[DFT (r2SCAN)] Pt₂RhSc₃ (space group Cmmm): bare conduction-electron plasma energy E_p = 6.33 eV, minimum Drude plasma frequency over polarization directions = 6.21 eV, energy of the lowest-lying plasmon = 11.54 eV, plasmonic quality factor −ε_1/ε_2 at 633 nm = 0.91, percentage of solar radiation absorbed by an opaque slab = 36 %, light transmittance τ_v of a 10 nm layer = 56 %
[DFT (r2SCAN)] AuIr₃LaB (space group P6/mmm): bare conduction-electron plasma energy E_p = 4.16 eV, minimum Drude plasma frequency over polarization directions = 3.47 eV, energy of the lowest-lying plasmon = 18.83 eV, plasmonic quality factor −ε_1/ε_2 at 633 nm = 0.27, percentage of solar radiation absorbed by an opaque slab = 40 %, light transmittance τ_v of a 10 nm layer = 32 %
[DFT (r2SCAN)] MoP (space group Pnma): bare conduction-electron plasma energy E_p = 3.42 eV, minimum Drude plasma frequency over polarization directions = 2.64 eV, energy of the lowest-lying plasmon = 22.86 eV, percentage of solar radiation absorbed by an opaque slab = 45 %, light transmittance τ_v of a 10 nm layer = 23 %, width of the hyperbolic frequency range = 0.00 eV
[DFT (r2SCAN)] Pd₆Sr₂As₃ (space group P-62m): bare conduction-electron plasma energy E_p = 2.70 eV, minimum Drude plasma frequency over polarization directions = 2.50 eV, energy of the lowest-lying plasmon = 11.86 eV, percentage of solar radiation absorbed by an opaque slab = 46 %, light transmittance τ_v of a 10 nm layer = 27 %, width of the hyperbolic frequency range = 0.00 eV